First-principles data

rev-vdW-DF2 predicts that In3Se2S (No. 156) has a calculated smallest direct gap of 0.233 eV.
r2SCAN+D3(BJ) predicts that C10H4Br4N2 (Cc) has an electron effective mass m* of 3.37 m_e.
DFT-LDA gives Ba2Pt3AgSn4 (No. 115) a calculated electronic band gap of 0.00 eV.
In experiments on unstrained AuIn2 (Fm-3m), the band gap is 0 eV (a metal, no gap). GGA-PBEsol predicts that AuIn2 (No. 62) (-1% biaxial strain in the (001) plane) has a calculated electronic band gap of 0.00 eV.
DSH predicts that Mg2AgAlTe4 (No. 121) (-1.5% biaxial strain in the (100) plane, other dimensions held) has a calculated electronic band gap of 3.06 eV.
DFT-LDA predicts that KBaP (No. 216) (+2.4% biaxial strain in the (110) plane, other dimensions held) has an energy difference ΔE with respect to the unstrained lattice of 8.581 meV per atom and an average in-plane stress (σ_xx + σ_yy)/2 (tensile > 0) of 1.597 GPa.
rVV10 predicts that CHI3 (No. 173) (at 3 GPa) has a direction-averaged hole mass m_h (harmonic mean) of 0.561 m_e.
SG4 predicts that CSe2 (P42/mnm) (started as P41212) (remark: doubtful: it includes the strain energy of another functional's geometry) has a relative total energy (P42/mnm phase taken as zero) of -3.06 meV per atom.
r2SCAN+D3(BJ) predicts that copper(I) telluride (No. 63) (-1% biaxial strain in the (010) plane) has a density of states N(E) averaged over approximately E_F ± 0.2 eV of 0.416 states/eV per atom, an energy difference ΔE with respect to the unstrained lattice of 0.421 meV per atom and an average in-plane stress (σ_xx + σ_yy)/2 (tensile > 0) of -0.356 GPa.
optB88-vdW gives Y6CoBiSb (No. 174) (remark: doubtful: the average over energy may be far from the value at the Fermi level itself, and can even change the other way) a density of states N(E) averaged over approximately E_F ± 0.2 eV of 1.299 states/eV per atom.
GGA-PBEsol gives β-molybdenum digermanide (+2.4% biaxial strain in the (100) plane) a density of states N(E) averaged over approximately E_F ± 0.2 eV of 0.298 states/eV per atom, a mean magnitude of the group velocity on the Fermi surface of 4.109 10⁵ m/s, an energy difference ΔE with respect to the unstrained lattice of 17.80 meV per atom and an average in-plane stress (σ_xx + σ_yy)/2 (tensile > 0) of 7.845 GPa.
vdW-DF-cx gives Ti2Co2In (No. 127) a density of states N(E) averaged over approximately E_F ± 0.2 eV of 0.816 states/eV per atom.
r2SCAN meta-GGA gives RbAsBr4 (No. 5) an electron effective mass m* of 0.81 m_e.
B1WC predicts that Cd2Zn2Se3Te (No. 5) (+0.5% biaxial strain in the (001) plane) has a calculated smallest direct gap of 1.541 eV.
r2SCAN meta-GGA predicts that Au6Al (No. 148) (at 10 GPa) (remark: doubtful) has an index of refraction n for 589 nm light of 0.900.
GGA-PBEsol predicts that BaAu2SnSeS3 (P1) has a volume per atom of 26.1 Å3/atom.